Simulation summary

r2SCAN gives As3Ga5P2 (space group Imm2, #44) an electron effective mass m* of 0.08 m0.